Computed values

According to r2SCAN meta-GGA, S₃Sc₂Se₃Zr₂ (Pm) has a mean nearest-neighbour (NN) distance of selenium for a coordination number of 4 of 2.720 angstrom and a mean nearest-neighbour (NN) distance of sulfur for a coordination number of 4 of 2.599 angstrom. According to r2SCAN meta-GGA, AgCdLiSSe₃Si (P1) has a mean nearest-neighbour (NN) distance of selenium for a coordination number of 4 of 2.533 angstrom. At the DFT (PBEsol) level, CuGaMnS₂Se (P1) (remark: not the ground state) shows a mean nearest-neighbour (NN) distance of selenium for a coordination number of 4 of 2.460 angstrom. At the r2SCAN meta-GGA level, BiBrCaSe₂ (C2/m) shows a mean nearest-neighbour (NN) distance of selenium for a coordination number of 4 of 2.918 angstrom.